{"compound": "CsRbMgHg2Te4", "space_group": "Ima2, #46", "method": "Meep, on r2SCAN+rVV10 with the gap of HSE06", "wire-grid extinction ratio at 248 nm [dB]": 37.1, "wire-grid transmittance at 248 nm [%]": 43}
{"compound": "FePt2SbO8", "space_group": "Immm, #71", "method": "r2SCAN+U", "bulk modulus [GPa]": 234}